First-principles data

At the PBEsol on HSE06 geometries level, an oxygen-site vacancy (VO) in monoclinic hafnium oxide (space group No. 14) (charge -1, spin 1/2, on the O site with 4 Hf at a mean 2.20 Å, about C1 symmetry, nucleus: Hf with 6 O at 2.02 to 2.29 Å, 3.27 Å from the atom with the most spin) shows a net spin within the atom's Voronoi cell of 0.107 electrons.

According to DD-PBE0 on HSE06 geometries, the carbon–carbon complex (CSi–CSi) in beta-silicon nitride (space group No. 176) (charge -1, spin 1/2, about C1 symmetry, nucleus: Si with 4 N at 1.63 to 1.80 Å, 2.98 Å from the atom with the most spin) (remark: this charge is never the stable one) has a net spin within the atom's Voronoi cell of 0.013 electrons.

At the DFT-HSE06 level, thallium at a substitutional site (TlSi) in silicon (charge 0, spin 1/2, about C3v symmetry, nucleus: Si with 4 Si at 2.35 to 2.36 Å, 6.14 Å from the atom with the most spin, mean of 3 alike) (remark: probably depends on the cell's size) shows a net spin within the atom's Voronoi cell of 0.024 electrons, a s-orbital spin population in the atom's PAW sphere of 0.001 electrons, a PAW-sphere p spin population of the atom of 0.011 electrons and a d-projected spin magnetization within the atom's PAW sphere of 0.001 electrons.

According to PBEsol on HSE06 geometries, the platinum interstitial (Ptᵢ) in α-quartz silica (space group No. 154) (charge -1, spin 1/2, about C1 symmetry, nucleus: Si with 4 O at 1.66 to 1.86 Å and 1 Pt at 2.20 Å, 2.2 Å from the atom with the most spin) (remark: this charge is never the stable one) has a net spin within the atom's Voronoi cell of 0.045 electrons.